YBiCr2O8 (F222, orthorhombic) / r2SCAN+U / E_f -2.2 eV per atom